First-principles data

When Na3Cd3OsO8 (R-3m, No. 166) is calculated with r2SCAN, the spontaneous magnetization is 0.057 T and the electron spin polarisation at ε_F is 100 %.